Within r2SCAN, Al2CO (space group P-4m2) is found to have a bulk over shear modulus of 1.59, a longitudinal sound speed of 9.93 km/s, a transverse sound speed of 5.81 km/s, a mean sound speed of 6.44 km/s, a Debye temperature of 860 K and a minimum lattice thermal conductivity of 2.4 W/(m K).